## alpha-quartz SiO2 [P3221], B substitutional on Si adjacent to a F interstitial defect, charge -1, spin 1/2, about C1 symmetry, nucleus: O with 2 Si at 1.66 to 1.84 Å, part of the defect and with the most spin
hybrid DFT (HSE06) results
remark: the sign means little, as η is near 1
¹⁷O nuclear quadrupole coupling e²Qq/h: -7.89 MHz
asymmetry of the EFG tensor: 0.98

## Nb–O bond cleavage in NbO(OH)2-ONbO(OH)2 (a cluster model of Nb2O5) by H3PO4 in aqueous solution, 3 further explicit waters, etchant at 1 mol/L, a path on which the metal first binds the new group
LC-ωPBE-D3(BJ)/SMD//B3LYP-D4 results
remark: this method missed its lab check; includes the metal's uptake of water; the metal may hold too few waters; forms with a further bridge, which can be much lower, were left out
ΔG(separated reactants → product complex) at 25 °C: -10.1 kJ/mol

## gas-phase dissociative electron attachment e⁻ + SiCl3(NHtBu) → SiCl2(NHtBu)⁻ + Cl
B2GP-PLYP-D3(BJ)//ωB97X-D3(BJ) results
remark: not checked against measurements
0 K thermochemical threshold energy: 2.54 eV

## Li [Fm-3m], r2SCAN structure
hybrid DFT (HSE06) results
ρλ at constant λ: 9.64 ×10⁻¹⁶ Ω m²

## reaction Ru(C6H6)(chd)* → Ru(cyclo[CH2CHCHCHCHCH])(C6H6)* + H* on Ru(0001) precovered with 3.8 NH per nm², 1.59 nm² cell, chd: 1,3-cyclohexadiene
harmonic transition-state theory on r2SCAN+rVV10//rev-vdW-DF2 results
remark: the same calculation in rev-vdW-DF2 missed its lab check on clean surfaces' barriers; any barrier to entering the layer is left out; may be too fast, as any rise to the separated fragments isn't counted
log10 γ (reaction probability per gas-phase collision with the surface, no blocking by the layer, 300 °C): -2.2

## water-solvated [AlF3(H2O)3] complex, octahedral, singlet
B3LYP-D4/C-PCM with no outer waters results
highest normal-mode frequency (harmonic): 3828 cm-1

## N adatom on Cu(100)
r2SCAN+rVV10 results
remark: this method missed its lab check on barriers
surface migration energy by the hopping mechanism, easiest direction: 1.742 eV

## a-InGaZnO4 at a low density of 5.53 g/cm³, O atom (bonded to 1 In, 1 Ga and 1 Zn; 3.68 Å from the defect) at an O vacancy (charge 0; the missing O was bonded to 1 In, 1 Ga and 1 Zn; nearest metals Zn at 1.4 Å, Ga at 1.7 Å, In at 1.9 Å, Zn at 2.8 Å and Zn at 3.4 Å)
DFT (r2SCAN) results
remark: not checked against measurements; a learned potential made the glass; with the core hole its sign may differ
initial-state O 1s core-level binding energy shift relative to the O average in the defect-free film: -0.25 eV
defect-induced initial-state shift in the O 1s binding energy of the same atom: -0.06 eV

## gaseous OsOCl2, name: dichlorooxoosmium
ωB97X-D3(BJ) results
harmonic frequency 1 of 6 (lowest to highest): 116 cm-1
harmonic frequency 2 of 6 (lowest to highest): 172 cm-1
harmonic frequency 3 of 6 (lowest to highest): 181 cm-1
harmonic frequency 4 of 6 (lowest to highest): 426 cm-1
harmonic frequency 5 of 6 (lowest to highest): 427 cm-1
harmonic frequency 6 of 6 (lowest to highest): 1159 cm-1

## an isolated pair of neutral Mg and K atoms, lowest electronic state found, classical scattering by the repulsive part of the potential, by centre-of-mass energy
scalar-relativistic MP2 results
remark: not checked against measurements
momentum-transport cross section for collisions at 100 eV: 3.23 Å²
momentum-transport cross section for collisions at 300 eV: 1.61 Å²
momentum-transport cross section for collisions at 1000 eV: 0.717 Å²
momentum-transport cross section for collisions at 3000 eV: 0.297 Å²

## an adlayer of atomic H on Ir(111), 1.03 nm² cell
rev-vdW-DF2 results
work function of the adsorbate-covered surface at 1.0 per nm²: 5.73 eV
average net Bader charge on each adsorbate at 1.0 nm^-2: -0.06 e
work function of the adsorbate-covered surface at 3.9 per nm²: 5.67 eV
average net Bader charge on each adsorbate at 3.9 nm^-2: -0.06 e
work function of the adsorbate-covered surface at 5.8 per nm²: 5.64 eV
average net Bader charge on each adsorbate at 5.8 nm^-2: -0.05 e

## (111) surface of silicon with one F atop every top-layer Si atom, etch step (*Si)3Si• + CH3F(g) → (*Si)3SiF + CH3(g) (the dangling bond taking F from CH3F), 1.15 nm² cell
r2SCAN+rVV10 results
remark: its electronic state is in doubt
ZPE correction to Ea (from the adsorbed state): -0.06 eV
ZPE correction to the transition-state energy (vs. separated reactants): -0.03 eV

## polar o-phase (Pca21) HfO2 (011) film with 8 layers of metal ions and vacuum on both sides, polar axis c, with 1 × (O added as a peroxide) on each face per 37 Å² cell
r2SCAN on r2SCAN+rVV10 geometries results
remark: not checked against measurements; it may have no barrier to the lower form; only metastable
E_vac(P+ face) − E_vac(P− face): -1.19 eV

## amorphous In-Ga-Zn oxide (In:Ga:Zn = 1:1:2), In atom (neighbours O at 2.05, 2.05, 2.13, 2.30 and 2.61 Å; nearest metal Zn at 3.15 Å; 6.39 Å from the defect) at an O vacancy holding one H (charge 0; as H on metal; the missing O was bonded to 1 Ga and 2 Zn; nearest metals Ga at 1.8 Å, Zn at 2.1 Å, Zn at 2.7 Å, Zn at 2.8 Å and Zn at 3.7 Å)
DFT (r2SCAN) results
remark: not checked against measurements; a learned potential made the glass; it may ionize in a larger cell; this method's Ga and In couplings were 30 to 70% too small in two measured radicals; the isotropic part lacks core polarization; this form is never the stable one in HSE06
Fermi contact term for ¹¹⁵In: 102 MHz
¹¹⁵In A-tensor principal value (smallest by absolute value): 101 MHz
¹¹⁵In A-tensor principal value (middle by absolute value): 102 MHz
¹¹⁵In hyperfine interaction along the principal axis of strongest coupling: 104 MHz

## e + Co(CO)4 → CO + Co(CO)3+ + 2e (dissociative ionization, gas phase)
ωB97M-V//ωB97X-D3(BJ) results
remark: not checked against measurements; far from the other functionals
0 K thermochemical threshold energy: 7.93 eV

## clean (111) surface of platinum, etch step CHF3(g) → CHF2 (on 1 Pt) + F (on 1 Pt) (CHF3 breaking its C-F bond), 1.07 nm² cell
transition-state theory on r2SCAN+rVV10 results
remark: not checked against measurements; its electronic state is in doubt
log10 of the gas-surface reaction rate per open site in s⁻¹ at 1 Torr and 25 °C, gas phase as the initial state: -28.6
log10 of the gas-surface reaction rate per open site in s⁻¹ at 1 Torr and 250 °C, gas phase as the initial state: -15.1
log10 of the gas-surface reaction rate per open site in s⁻¹ at 1 Torr and 600 °C, gas phase as the initial state: -7.6
base-10 logarithm of the forward rate constant in s⁻¹ at 25 °C, with the adsorbed state as the initial state: -23.0
base-10 logarithm of the forward rate constant in s⁻¹ at 250 °C, with the adsorbed state as the initial state: -7.7
base-10 logarithm of the forward rate constant in s⁻¹ at 600 °C, with the adsorbed state as the initial state: 0.5